Crystal  System  Functional  Remark  Result
water-solvated [Ni(C₆H₄O₂)(H₂O)₄] complex  octahedral, triplet, ligand bound by 2 phenolic O; ligand, in any protonation state: catecholate  ωB97M-V/SMD//B3LYP-D4 with 12 explicit outer waters  -  total intrinsic atomic orbital charge on the outer waters -0.04 e
indium gallium oxide (amorphous, 3 In per 1 Ga)  O atom (of a hydroxyl; neighbours In at 2.10 Å (which has 4 O), In at 2.21 Å (6 O); H at 0.983 Å; 0.98 Å from the defect) at interstitial H (charge -1; as a hydroxyl; nearest metals In at 2.6 Å, In at 2.8 Å, In at 2.8 Å, In at 2.9 Å and Ga at 3.0 Å)  HSE06 on r2SCAN geometries  such values missed their lab check; a learned potential made the glass; the structure isn't a minimum in HSE06; it may ionize in a larger cell; metals trap two of the electrons, and in HSE06 such forms are almost never as stable as charge +1; includes a lasting rearrangement of the glass; the sign means little, as η is near 1  quadrupole coupling C_Q of ¹⁷O -5.39 MHz; field-gradient asymmetry η 0.93
a free-standing (0001) film of 6 cation layers cut from α (corundum, R-3c) Ga2O3  indexed on a 5.0 × 5.0 × 13.4 Å cell, with 1 H2O taken up on each face per 22 Å² cell  LDA on r2SCAN+rVV10 geometries  not checked against measurements  energy relative to the bulk β (C2/m) phase and free H2O at 0 K 63.5 meV per cation; energy of the crystal that it was cut from relative to the bulk β (C2/m) phase -6.1 meV per cation
amorphous Si₃N₄ with surface densities of 4.3 NH₂ and 4.3 NH per nm²  reaction MoCl5 → MoCl5* (in which the surface's Si-N bond parts), 10 Pa gas pressure, 1.16 nm² cell  transition-state theory on optB88-vdW//r2SCAN+rVV10  r2SCAN+rVV10 missed its lab check on sticking probabilities; includes a surface proton's move; its edge-sharing tetrahedra may be unusually reactive; one patch of a glass that a learned potential made; the slab has a lower form; with estimated vibrations  log10 of the rate constant of the reaction from the adsorbed state in s⁻¹ (250 °C) 0.4